Simulation summary

## Fe$_{4}$Pt$_{3}$Mn (space group C2/m)
DFT-PBEsol results
density: 13.68 g/cm3
mean nearest-neighbour distance: 2.597 Å
lattice constant a: 8.484 Å
lattice constant b: 3.688 Å
lattice parameter c: 7.454 Å
β (conventional cell): 116.0 deg

## BaZnPb$_{2}$ (space group I4/mmm)
DFT-r2SCAN results
density: 8.519 g/cm3
mean nearest-neighbour distance: 3.300 Å
lattice constant a: 5.181 Å
lattice parameter c: 17.93 Å
mean distance between the Pb site and its first-shell neighbors: 3.471 Å

## BeCdHg4Zn2Te8 (space group Cm)
DFT-r2SCAN results
density: 6.737 g/cm3
mean nearest-neighbour distance: 2.698 Å
lattice constant a: 30.53 Å
lattice constant b: 4.465 Å
lattice parameter c: 7.755 Å
β (conventional cell): 104.6 deg

## SnGeSe$_{2}$ (space group R$\bar{3}$m)
DFT-r2SCAN results
density: 5.888 g/cm3
mean nearest-neighbour distance: 2.893 Å
lattice constant a: 4.107 Å
lattice parameter c: 40.46 Å
mean bond length between the Se site and its 6 nearest neighbours: 2.911 Å